Task: estimate the r2SCAN meta-GGA result for rhombohedral CuPtF<sub>6</sub> (R-3) (uniaxial ε_[0001] = +2%, ε<sub>⊥</sub> = 0).
Answer: total magnetic moment per atom 0.1 μB/atom

Task: estimate the PBEsol+SOC result for Co7Ga (Fm-3m).
Answer: total magnetic moment per atom 1.3 μB/atom